Calculated properties

Zn6HgTe7 (space group P1), neutral tellurium vacancy defect (VTe) (site 2 of 7), 28-atom cell, from the pure elements; PBEsol; E_form: 2.98 eV
SnAgPd2 (space group P4/mmm), neutral interstitial palladium (Pd_{i}), 32-atom cell, from the pure elements; PET-MAD-S 1.6 (machine-learned potential); E_form: 2.41 eV